{"formula": "VCoPo", "sg": "F-43m", "xc": "DFT-r2SCAN", "volume [Å^3/atom]": 19.1}
{"formula": "TlCrO4Cl", "sg": "P4/n", "xc": "r²SCAN+U", "compression modulus [GPa]": 35}